Calculated properties

- LaW2Ge2C [P4/mmm, tetragonal]: r2SCAN imaginary dielectric function ε_2 (interband only) at 0.5 eV 29, imaginary dielectric function ε_2 (interband only) at 0.75 eV 25, imaginary dielectric function ε_2 (interband only) at 1 eV 26, imaginary dielectric function ε_2 (interband only) at 1.25 eV 20, imaginary dielectric function ε_2 (interband only) at 1.5 eV 19, imaginary dielectric function ε_2 (interband only) at 2 eV 23
- KFe3(SO4)2(OH)6 [R-3m, rhombohedral]: r2SCAN+U bulk modulus B_0 54 GPa
- La4AsP2O [Cmcm]: r2SCAN+rVV10 formation energy from the elements -2.1 eV per atom
- Ta2V3Al [R-3m]: r2SCAN ρλ along the worst axis 11.0 ×10⁻¹⁶ Ω m²